Simulation summary

the aqueous cleavage of the Si-N bond of Si(NH2)3-N(SiH3)2 (a cluster model of silicon nitride) by H3PO4 with H3O⁺ (3 further explicit waters, etchant at 1 mol/L, its parts already together, associative path) was studied in ωB97M-V/C-PCM//B3LYP-D4 (remark: this method missed its lab check; in ωB97M-V/SMD it lies below a neighboring minimum, so is no barrier from that side), where its G$_{rel}$ of the 2nd TS (H transfer, 25 °C, reference: reactants at infinite separation) equals -74.2 kJ mol⁻¹ and its relative Gibbs energy of TS4 (hydrogen transfer, 25 °C, separated reactants taken as zero) equals -120.9 kJ mol⁻¹. the wet chemical oxidation of the Ge-Si bond in SiGe (cluster model Ge(SiH$_{3}$)(OH)$_{2}$-SiH$_{3}$) by aqueous HOCl (3 extra explicit H2O, [etchant] = 1 M, multistep oxidation pathway) was studied in r2SCAN-D4/SMD//B3LYP-D4 (remark: this method missed its lab check; in ωB97M-V/SMD it lies below a neighboring minimum, so is no barrier from that side), where its G$_{rel}$ of the 2nd TS (H transfer, 25 °C, reference: reactants at infinite separation) equals 27.4 kJ mol⁻¹. Within ωB97M-V/SMD//B3LYP-D4, Ge–O bond cleavage in GeH$_{2}$(GeH$_{3}$)–OH (germanium cluster model) by H$_{3}$PO$_{4}$ in aqueous solution (associative attack at 1 molar etchant, with 3 more water molecules included explicitly) (remark: this method missed its lab check; no saddle was found, so a constrained structure stands in for it) is found to have a Gibbs energy at 25 °C of the second transition state, where the germanium–oxygen bond breaks, referenced to infinitely separated reactants of 16.2 kJ mol⁻¹. Within ωB97M-V/C-PCM//B3LYP-D4, the breaking of the Si-O bond in a cluster model of SiO$_{2}$, Si(OSiH$_{3}$)$_{3}$-OH, by HF with H$_{3}$O⁺ participation in the aqueous phase (explicit solvation by 3 extra waters, 1 molar etchant in preassociated form, associative channel) (remark: this method missed its lab check; in ωB97M-V/SMD it lies below a neighboring minimum, so is no barrier from that side) is found to have a G$_{rel}$ of the 2nd TS (H transfer, 25 °C, reference: reactants at infinite separation) of 48.8 kJ mol⁻¹. Within LC-ωPBE-D3(BJ)/SMD//B3LYP-D4, the aqueous cleavage of the Si-N bond of Si(OH)3-NHSiH3 (a cluster model of silicon nitride) by water (helped by HF) (3 further explicit waters, etchant at 1 mol/L, associative path) (remark: this method missed its lab check; in ωB97M-V/SMD it lies below a neighboring minimum, so is no barrier from that side) is found to have a free-energy change from the separated reactants to the second transition state (Si–N bond scission accompanied by hydrogen transfer) at 25 °C of 36.3 kJ mol⁻¹. the aqueous Zr(OH)$_{3}$-OZr(OH)$_{3}$ + H$_{2}$SO$_{4}$ reaction (Zr–O cleavage, ZrO$_{2}$ cluster model) (reactants plus 3 explicit H2O, preformed etchant complex conc. 1 M, incoming group attaches to the metal first) was studied in PBE0-D3(BJ)/SMD//B3LYP-D4 (remark: this method missed its lab check; in ωB97M-V/SMD it lies below a neighboring minimum, so is no barrier from that side; includes the metal's uptake of water; the metal may hold too few waters; forms with a further bridge, which can be much lower, were left out), where its G$_{rel}$ of the 2nd TS (H transfer, 25 °C, reference: reactants at infinite separation) equals -102.3 kJ mol⁻¹. Within r2SCAN-D4/SMD//B3LYP-D4, Si-N bond scission by aqueous HF in Si(NH$_{2}$)$_{3}$-NHSiH$_{3}$ (a model cluster for Si3N4) (associative attack at 1 molar etchant, with 3 more water molecules included explicitly) (remark: this method missed its lab check; in ωB97M-V/SMD it lies below a neighboring minimum, so is no barrier from that side) is found to have a G$_{rel}$ of the 2nd TS (H transfer, 25 °C, reference: reactants at infinite separation) of -8.2 kJ mol⁻¹ and a relative Gibbs energy of TS4 (Si-N bond breaking, 25 °C, separated reactants set to zero) of -11.2 kJ mol⁻¹. Within LC-ωPBE-D3(BJ)/SMD//B3LYP-D4, the aqueous cleavage of the Ge-H bond of GeH(SiH3)(OH)-H (a cluster model of SiGe) by OH⁻ (3 further explicit waters, etchant at 1 mol/L, associative path) (remark: this method missed its lab check; no saddle was found, so a constrained structure stands in for it) is found to have a Gibbs energy at 25 °C of the second transition state, where the germanium–hydrogen bond breaks, referenced to infinitely separated reactants of 108.8 kJ mol⁻¹. Si–N bond cleavage in the silicon oxynitride cluster model Si(OSiH$_{3}$)$_{2}$(OH)-NHSiH$_{3}$ by HF in aqueous solution (associative attack at 1 molar etchant, with 3 more water molecules included explicitly) was studied in ωB97M-V/SMD//B3LYP-D4 (remark: this method missed its lab check; in ωB97M-V/SMD it lies below a neighboring minimum, so is no barrier from that side), where its G$_{rel}$ of the 2nd TS (H transfer, 25 °C, reference: reactants at infinite separation) equals 45.8 kJ mol⁻¹. the wet-etch step in which OH⁻(aq) breaks the Si-Si bond of Si(SiH$_{3}$)(SnH$_{3}$)(OH)-SiH$_{3}$ (cluster model of SiGeSn) (associative attack at 1 molar etchant, with 3 more water molecules included explicitly) was studied in ωB97M-V/SMD//B3LYP-D4 (remark: this method missed its lab check; in ωB97M-V/SMD it lies below a neighboring minimum, so is no barrier from that side), where its ΔG(TS2, Si–Si cleavage) vs. separated reactants at 25 °C equals 17.7 kJ mol⁻¹. Within PBE0-D3(BJ)/SMD//B3LYP-D4, the breaking of the Si-O bond in a cluster model of SiO$_{2}$, Si(OH)$_{2}$F-OSiH$_{3}$, by HF with H$_{3}$O⁺ participation in the aqueous phase (explicit solvation by 3 extra waters, 1 molar etchant in preassociated form, associative channel) (remark: this method missed its lab check; in ωB97M-V/SMD it lies below a neighboring minimum, so is no barrier from that side) is found to have a G$_{rel}$ of the 2nd TS (H transfer, 25 °C, reference: reactants at infinite separation) of 31.7 kJ mol⁻¹. Within LC-ωPBE-D3(BJ)/SMD//B3LYP-D4, the aqueous cleavage of the Si-H bond of SiH(SiH3)2-H (a cluster model of silicon) by OH⁻ with N(CH3)4⁺ (explicit solvation by 3 extra waters, 1 molar etchant in preassociated form, associative channel) (remark: this method missed its lab check; no saddle was found, so a constrained structure stands in for it) is found to have a Gibbs energy at 25 °C of the second transition state, where the silicon–hydrogen bond breaks, referenced to infinitely separated reactants of 71.9 kJ mol⁻¹.